Computed values

Crystal & Symmetry & Case & Functional & Energy of cleavage [J/m²] \\
\hline
MoSeS & P-3m1, trigonal & 2D slab, number of layers: 4 & PBE+D3(BJ) & 0.53 \\
VOF & Pmmn & sheet, 2 layers & PBE+D3(BJ) & 0.42 \\
VSe2 & P-3m1, trigonal & 2D slab, number of layers: 2 & PBE+D3(BJ) & 0.62 \\
WTaSe4 & Cm, monoclinic & 2D slab, 1-layer & PBE+D3(BJ) & 0.62 \\